First-principles data

According to DFT (r2SCAN), the (10-10) surface of Ni2Cu3Al3 (P-62m) (11.2 Å film) has a DOS within ~0.2 eV of E_F of 0.482 states/eV per atom. According to MS-PBEl, InSb2Te4 (R-3m, no. 166) has a DOS within ~0.2 eV of E_F of 0.438 states/eV per atom.